Calculated properties

K2CaSnSe4 in P2/m
functional: DFT (PBEsol)
volume: 28 Å³ per atom